At the r2SCAN+D3(BJ)+SOC level, the ordered Ba2Si0.5Ge0.5 (11-20) surface (space group #166) (13.9 Å film) (remark: doubtful: it includes the strain energy of another functional's geometry) shows a γ_surf of 0.58 J m-2.
At the hybrid DFT (HSE06) level, the MgY2GeO6 (11-20) surface (space group #148) (8.1 Å film) shows an EA of 2.29 eV.
At the DFT (r2SCAN) level, a (100)-oriented surface of Ni2AuIn intermetallic (space group #119) (3.8 Å film) shows a ⟨dNN⟩ of 2.510 Å, an extent of the slab's atomic coordinates along the surface normal of 3.303 Å and a shortest interatomic distance of 2.357 Å.
At the evGW0@r2SCAN level, a Hf_{Sr} center in double perovskite strontium aluminum tantalate (space group #225) (1 in 8) shows a theoretical largest energy gap near the Fermi level of 3.202 eV and a theoretical highest occupied to lowest unoccupied eigenvalue gap of 2.454 eV.
According to DFT (r2SCAN), the Ag2CuPS4 (100) surface (space group #82) (8.3 Å film) has a valence band maximum below the vacuum level of 5.72 eV.
At the MGGAC level, a Sb_{Se} (q = 0) center in Sc6Sb3AsSe2 (space group #12) (36-atom cell) shows a density of states within about 0.4 eV of the Fermi energy of 0.322 states/eV per atom.
At the DFT-PBEsol level, a (010)-oriented surface of Ca3Pt4Ga2 intermetallic (space group #12) (8.5 Å film) shows a density of states within about 0.2 eV of the Fermi energy of 0.512 states/eV per atom.
At the hybrid DFT (HSE06) level, Te substituting for S (next to 2 S) in KTlS3 (space group Cc) (1 in 18) shows a theoretical largest energy gap near the Fermi level of 1.536 eV and a theoretical highest occupied to lowest unoccupied eigenvalue gap of 1.536 eV.